Simulation summary

second intermediate in the cleavage of the Si–N bond of the SiCN cluster model SiF3-NHCH3 by HF2⁻ in aqueous solution, 3 further explicit waters, etchant at 1 mol/L, associative path; at this point: adduct; ωB97M-V/SMD//B3LYP-D4; Wiberg bond index of the Si–N bond to the leaving group: 0.48; net atomic charge of the silicon centre from intrinsic atomic orbitals: 2.07 e; intrinsic atomic orbital (IAO) charge of the departing nitrogen: -0.65 e
second TS of aqueous Si–N bond scission by the HF/H3O⁺ pair in SiF3-N(CH3)SiH3 (a molecular model of SiCN), 3 further explicit waters, etchant at 1 mol/L, its parts already together, associative path; at this point: H transfer; ωB97M-V/SMD//B3LYP-D4; Wiberg bond index of the Si–N bond to the leaving group: 0.65; net atomic charge of the silicon centre from intrinsic atomic orbitals: 2.02 e; intrinsic atomic orbital (IAO) charge of the departing nitrogen: -0.96 e
first intermediate in the wet etching of silicon nitride by H2F3⁻(aq), modeled as Si-N bond breaking in the Si(NH2)F2-N(SiH3)2 cluster, 3 further explicit waters, etchant at 1 mol/L, associative path; at this point: adduct; ωB97M-V/SMD//B3LYP-D4; Wiberg bond index of the Si–N bond to the leaving group: 0.74; net atomic charge of the silicon centre from intrinsic atomic orbitals: 1.92 e; intrinsic atomic orbital (IAO) charge of the departing nitrogen: -1.32 e
earliest transition state on the aqueous HF2⁻ + NH4⁺ reaction path that cleaves the Si-N bond of the silicon nitride cluster SiH(OH)2-NHSiH3, 3 further explicit waters, etchant at 1 mol/L, its parts already together, associative path; at this point: Si-F forms; ωB97M-V/SMD//B3LYP-D4; Wiberg bond index of the Si–N bond to the leaving group: 0.79; net atomic charge of the silicon centre from intrinsic atomic orbitals: 1.61 e; intrinsic atomic orbital (IAO) charge of the departing nitrogen: -1.19 e; Si-F WBO (bond being formed): 0.19
intermediate 3 for the HF-mediated scission of the Si–N bond in SiF3–NHSi(NH2)3 (model cluster for SiNₓ) in water, 3 further explicit waters, etchant at 1 mol/L, associative path; at this point: adduct; ωB97M-V/SMD//B3LYP-D4; Wiberg bond index of the Si–N bond to the leaving group: 0.37; net atomic charge of the silicon centre from intrinsic atomic orbitals: 1.97 e; intrinsic atomic orbital (IAO) charge of the departing nitrogen: -0.96 e; Si-O Wiberg bond order (new bond): 0.55
the second transition state in the aqueous cleavage of the Si-N bond of Si(NH2)2(OH)-NHSiH3 (a cluster model of silicon nitride) by F⁻, 2 further explicit waters, etchant at 1 mol/L, associative path; at this point: H transfer; ωB97M-V/SMD//B3LYP-D4; Wiberg bond index of the Si–N bond to the leaving group: 0.46; net atomic charge of the silicon centre from intrinsic atomic orbitals: 1.78 e; intrinsic atomic orbital (IAO) charge of the departing nitrogen: -1.03 e
the second transition state in the aqueous cleavage of the Si-N bond of SiF3-N(SiH3)2 (a cluster model of silicon nitride) by OH⁻, 2 further explicit waters, etchant at 1 mol/L, associative path; at this point: Si-N breaks and 2 H transfers; ωB97M-V/SMD//B3LYP-D4; Wiberg bond index of the Si–N bond to the leaving group: 0.45; net atomic charge of the silicon centre from intrinsic atomic orbitals: 1.98 e; intrinsic atomic orbital (IAO) charge of the departing nitrogen: -1.19 e
the fourth intermediate in the aqueous cleavage of the Si-N bond of SiF2-NH in the ring SiF2NH(SiH2NH)3 (a cluster model of silicon nitride) by HF, 3 further explicit waters, etchant at 1 mol/L, associative path; at this point: adduct; ωB97M-V/SMD//B3LYP-D4; Wiberg bond index of the Si–N bond to the leaving group: 0.66; net atomic charge of the silicon centre from intrinsic atomic orbitals: 1.89 e; intrinsic atomic orbital (IAO) charge of the departing nitrogen: -1.20 e; Si-O Wiberg bond order (new bond): 0.40
second transition state in the aqueous cleavage of the Si-N bond of Si(CH2SiH3)(OH)2-NHSiH3 (a cluster model of SiCN) by two HF, 3 further explicit waters, etchant at 1 mol/L, its parts already together, associative path; at this point: Si-N breaks; ωB97M-V/SMD//B3LYP-D4; Wiberg bond index of the Si–N bond to the leaving group: 0.19; net atomic charge of the silicon centre from intrinsic atomic orbitals: 1.84 e; intrinsic atomic orbital (IAO) charge of the departing nitrogen: -0.98 e
fourth transition state (TS4) of water attack, assisted by NH3, on the Si-N bond of the silicon nitride model cluster Si(NHSiH3)F2-NHSiH3 in aqueous solution, 3 further explicit waters, etchant at 1 mol/L, associative path; at this point: Si-N breaks; ωB97M-V/SMD//B3LYP-D4; Wiberg bond index of the Si–N bond to the leaving group: 0.23; net atomic charge of the silicon centre from intrinsic atomic orbitals: 1.88 e; intrinsic atomic orbital (IAO) charge of the departing nitrogen: -0.96 e
sixth transition state in the aqueous cleavage of the Si-N bond of Si(NH2)2F-N(SiH3)2 (a cluster model of silicon nitride) by H3PO4 with H3O⁺, 3 further explicit waters, etchant at 1 mol/L, its parts already together, associative path; at this point: Si-N breaks; ωB97M-V/SMD//B3LYP-D4; Wiberg bond index of the Si–N bond to the leaving group: 0.12; net atomic charge of the silicon centre from intrinsic atomic orbitals: 1.88 e; intrinsic atomic orbital (IAO) charge of the departing nitrogen: -1.16 e
third intermediate in the aqueous cleavage of the Si-N bond of SiF-NH at a corner of the cage Si4(NH)6, whose other corners bear H (a cluster model of silicon nitride) by F⁻, 3 further explicit waters, etchant at 1 mol/L, associative path; at this point: adduct; ωB97M-V/SMD//B3LYP-D4; Wiberg bond index of the Si–N bond to the leaving group: 0.41; net atomic charge of the silicon centre from intrinsic atomic orbitals: 1.85 e; intrinsic atomic orbital (IAO) charge of the departing nitrogen: -0.98 e
transition state 2 for aqueous-phase rupture of the Si–N bond by H₂O with H3PO4 assistance in a SiF3-NHSiF3 cluster representing silicon nitride, 3 further explicit waters, etchant at 1 mol/L, associative path; at this point: Si-O forms and H transfer; ωB97M-V/SMD//B3LYP-D4; Wiberg bond index of the Si–N bond to the leaving group: 0.69; net atomic charge of the silicon centre from intrinsic atomic orbitals: 1.98 e; intrinsic atomic orbital (IAO) charge of the departing nitrogen: -1.21 e; Si-O WBO (bond being formed): 0.09
first saddle point for aqueous F⁻ etching of the Si-N bond of Si(OH)3-NHSi(NH2)3, modelling silicon nitride, 3 further explicit waters, etchant at 1 mol/L, associative path; at this point: Si-F forms; ωB97M-V/SMD//B3LYP-D4; Wiberg bond index of the Si–N bond to the leaving group: 0.75; net atomic charge of the silicon centre from intrinsic atomic orbitals: 1.86 e; intrinsic atomic orbital (IAO) charge of the departing nitrogen: -1.20 e; Si-F WBO (bond being formed): 0.23
the second intermediate in the aqueous cleavage of the Si-N bond of Si(SiH3)2(NH2)-NHSiH3 (a cluster model of silicon-rich nitride) by water, 3 further explicit waters, in pure water, associative path; at this point: adduct; ωB97M-V/SMD//B3LYP-D4; Wiberg bond index of the Si–N bond to the leaving group: 0.36; net atomic charge of the silicon centre from intrinsic atomic orbitals: 0.94 e; intrinsic atomic orbital (IAO) charge of the departing nitrogen: -0.95 e; Si-O Wiberg bond order (new bond): 0.79
the intermediate in the aqueous cleavage of the Si-N bond of Si(NHSiH3)2F-NHSiH3 (a cluster model of silicon nitride) by acetic acid, 3 further explicit waters, etchant at 1 mol/L, associative path; at this point: adduct; ωB97M-V/SMD//B3LYP-D4; Wiberg bond index of the Si–N bond to the leaving group: 0.53; net atomic charge of the silicon centre from intrinsic atomic orbitals: 1.79 e; intrinsic atomic orbital (IAO) charge of the departing nitrogen: -0.96 e; Si-O Wiberg bond order (new bond): 0.41